First-principles data

When Ag4Au5 (I4/mmm, tetragonal) is calculated with GGA-PBEsol, the average DOS within approximately ±0.2 eV of the Fermi level is 0.266 states/eV per atom.
When a (1 0 0)-oriented Ga2CuPtCa surface (P4/nmm, tetragonal) (4.3 Å thick) is calculated with r²SCAN+SOC (remark: doubtful: the cells may differ in a second way, such as a distortion that only some of them made, so their differences needn't come from the stated change), the average DOS within approximately ±0.2 eV of the Fermi level is 0.508 states/eV per atom.
When GaYGe (P3m1, trigonal) is calculated with OFR2, the average DOS within approximately ±0.2 eV of the Fermi level is 0.158 states/eV per atom and the average band velocity magnitude at E_F is 5.155 10⁵ m/s.
When a (1 1 0)-oriented AgScY2 surface (P4/mmm, tetragonal) (9.9 Å thick) is calculated with r²SCAN+rVV10, the average DOS within approximately ±0.2 eV of the Fermi level is 1.346 states/eV per atom.
We ran HSE06 on a (10-10)-oriented Al3IrCa3Si2 surface (P-62m, hexagonal) (17.8 Å thick) and found that its average DOS within approximately ±0.2 eV of the Fermi level is 0.485 states/eV per atom.
We ran HISS on a (0 0 1)-oriented AgPd4 surface (Immm, orthorhombic) (13.8 Å thick) and found that its average DOS within approximately ±0.2 eV of the Fermi level is 0.790 states/eV per atom.
We ran GGA-PBEsol on PdPt3 (P63/mmc, hexagonal) and found that its average DOS within approximately ±0.2 eV of the Fermi level is 1.867 states/eV per atom.
When a (010) slab of AgRhSr4 (about 14 Å thick, orientation given in the ordered crystal's axes, with lanthanum in place of the outermost strontium) is calculated with r²SCAN, the average DOS within approximately ±0.2 eV of the Fermi level is 0.828 states/eV per atom.